Calculated properties

Crystal & Symmetry & Case & Theory & Remark & Result \\
\hline
GeAs4Se8 & F-43m & - & r2SCAN+rVV10 & - & volume 25.4 Å³ per atom \\
Hf6PtPb & Pm-3 & - & r2SCAN & - & formation energy -0.31 eV per atom \\
VAgO3 & R3c & (11-23) surface plane & r2SCAN+rVV10 & may be polar & surface energy 0.65 J/m² \\
ZnSrOSe & P63mc & - & rev-vdW-DF2 & - & density 4.97 g/cm³; energy above competing phases -38 meV/atom \\